Simulation summary

crystal; space group; case; method; ΔH_sol(Cl on N site) [eV]; ΔH_sol(Cl on N site) at saturation [eV]; relaxation volume of Cl on the N site [Å3]
Nb₃N; Pnma, #62; isolated Cl impurity; r2SCAN meta-GGA; 1.15; 3.36; 10.2
ScHf5N6; C2/m; dilute Cl solute; r2SCAN meta-GGA; 1.54; 4.42; 11.2
δ′-NbN; -; isolated Cl impurity; r2SCAN meta-GGA; 3.53; 5.51; 10.7
NaCl-type MnN; -; isolated Cl impurity; r2SCAN meta-GGA; 1.50; 3.64; 14.8
ScHf₃N₄; Pm3̄m, #221; isolated Cl impurity; DFT (PBEsol); 0.93; 3.57; 10.2